Calculated properties

Formula	Space group	Method	Spin-splitting energy ΔE (VB) [meV]	Linear-in-k valence-band spin-splitting parameter [eV Å]	Conduction-band spin splitting [meV]	Linear spin-splitting coefficient of the conduction band [eV Å]
Cs2Li3GaO4	Ibam	r2SCAN + SOC	0.00	0.00	0.00	0.00
Rb2YBiSe4	P2/m	r2SCAN + SOC	0.00	0.00	0.00	0.00
Na2(BF4)F	I4_1/amd	r2SCAN + SOC	0.00	0.00	0.00	0.00
CaLuF5	C2/c	r2SCAN + SOC	0.00	0.00	0.00	0.00